Computed values

1. trigonal Ba2SrBi2 (space group P-3m1): r2SCANh (remark: doubtful: it includes the strain energy of another functional's geometry) Sr3Bi2–Ba3Bi2 mixing energy (P-3m1 endmembers as reference) 25.50 meV/atom